DFT results

We ran RPBE at r2SCAN's lattice on a nearest-neighbor Li_i–Au_Si pair in silicon-I (charge -1, Cs but nearly C3v symmetry) and found that its bond length r(Li–Au) at the defect centre (64-site cell, one-point Brillouin-zone sampling) is 2.457 angstrom.